Computed values

Calculations on Hf1 Rh2 Zn1 in Pmmm with HSE06 hybrid DFT (remark: without LO-TO splitting) yield an ω_max(Γ) of 210 cm-1.
Calculations on LiGaSTe in Cc with r2SCAN meta-GGA yield a Voigt–Reuss–Hill shear modulus of 18.59 GPa, a polycrystalline Young's modulus (Hill) of 47.84 GPa, a Poisson's ratio (Voigt–Reuss–Hill average) of 0.287, an isotropic aggregate VP of 3.952 km/s and a transverse sound velocity vt of the polycrystalline aggregate of 2.162 km/s.
With BEEF-vdW, we obtain for Hf2WPd in P4/mmm a bulk modulus K of 158 GPa.
With r2SCAN meta-GGA, we obtain for Ge6 Nb1 Ti2 in C222 an average volume per atom of 15.9 A^3/atom.
With DFT (PBEsol), we obtain for half-Heusler ZrIrSb ((001) plane strained biaxially by -1.2%) an elastic strain energy of 5.332 meV atom⁻¹ and a ⟨σ∥⟩ (tension positive) of -3.302 GPa.
Calculations on Ti2TaWN2 in P4mm with PET-MAD-S 1.6 (machine-learned potential) yield a C44 of 105.2 GPa, a Poisson's ratio (Voigt–Reuss–Hill average) of 0.312, an isotropic aggregate VP of 5.211 km/s, a transverse sound velocity vt of the polycrystalline aggregate of 2.724 km/s and an elastic Debye temperature θD of 393.7 K.
With HSE06 hybrid DFT, we obtain for Cs2Na2HfTe4 in C222 (remark: without LO-TO splitting) an ω_max(Γ) of 213 cm-1.
Calculations on N2 Nb1 Zr1 in P4/mmm with PET-MAD-S 1.6 (machine-learned potential) yield an average volume per atom of 11.5 A^3/atom.
Calculations on MgVI4 in R-3m (+2.4% uniaxial strain along [11-20]) with rVV10 yield a magnetization M of 0.50 μB per atom.
With SevenNet-l3i5 (machine-learned potential), we obtain for Ag5 Rh1 in P4/mmm a C44 of 40.16 GPa, a Poisson's ratio (Voigt–Reuss–Hill average) of 0.386, an isotropic aggregate VP of 3.956 km/s, a transverse sound velocity vt of the polycrystalline aggregate of 1.705 km/s and an elastic Debye temperature θD of 221.8 K.
Calculations on As1 Ca1 Sn2 in P4/mmm (using the CaSn₂Sb cell parameters) with r2SCAN meta-GGA yield a density of electronic states g(E) within roughly 0.2 eV on either side of the Fermi level of 0.537 states/eV per atom and an average Fermi velocity of 7.092 10⁵ m/s.
With r2SCAN meta-GGA, we obtain for Al1 Ga1 Mg1 S3 Te1 in P1 an enthalpy of formation of -1.08 eV/atom.
With HSE06 hybrid DFT, we obtain for Hg1 S2 Zr1 in R3̄m a calculated Eg (direct) of 0.702 eV.
With CHGNet 0.3.0 (machine-learned potential), we obtain for Ba1 Ni2 P2 in I4/mmm (under biaxial strain of +3.6% in the (001) plane, other dimensions fixed) an elastic strain energy of 19.16 meV atom⁻¹ and a ⟨σ∥⟩ (tension positive) of 4.140 GPa.
Calculations on AgNiSb2 in P-3m1 with PBEsol+DMFT yield a calculated bandgap of 0.00 eV.
With r2SCAN+D3(BJ), we obtain for ordered AlTe₀.₂₅Se₀.₅S₀.₂₅ in Pm an avg. distance from Al to its 4 NNs of 2.493 Å.